NiSi (Pnma), Ca migration by the vacancy mechanism, on Si's site, paired with a vacancy of Si, axes b < a < c
functional: r2SCAN meta-GGA
Bader charge of Ca (in the lowest state): 1.31 e
magnetic moment of Ca (in the lowest state): 0 μB
relaxation volume (in the lowest state): 6.7 Å³
shortest Ca-Ni distance (in the lowest state): 2.63 Å
shortest Ca-Si distance (in the lowest state): 2.82 Å

cubic nickel monoaluminide (Pm-3m), Ca diffusion by exchange with a vacancy, on the Al sublattice, in a pair with one Al vacancy
functional: r2SCAN meta-GGA
remark: in the lowest pair an atom of Ni has filled the Al vacancy and left its own site empty
Bader charge of Ca (in the lowest state): 1.20 e
magnetic moment of Ca (in the lowest state): 0 μB
relaxation volume (in the lowest state): 5.3 Å³
shortest Ca-Ni distance (in the lowest state): 2.56 Å
shortest Ca-Al distance (in the lowest state): 2.86 Å